low-density a-InGaZnO₄ (ρ = 4.75 g/cm³), O atom (neighbours Zn at 2.01 Å (which has 4 O), Zn at 2.02 Å (4 O), In at 2.09 Å (6 O), In at 2.57 Å (6 O)), quenched, defect-free, sample ID 7, 1 eV broadening applied, energy calibrant: measured ZnO peak / LAK with a full core hole on r2SCAN geometries (remark: such values missed their lab check; a learned potential made the glass) / onset of the O K-edge absorption (where the cross-section reaches 0.25 Mb) 531.35 eV / centroid of the O K-edge absorption (over 528 to 548 eV) 538.02 eV / peak energy of the O K-edge absorption (1st of 2 peaks) 534.1 eV / peak energy of the O K-edge absorption (2nd of 2 peaks) 540.7 eV